According to DFT-PBEsol, Ge7Si (P-43m) has an atomic volume of 22.4 Å³/atom.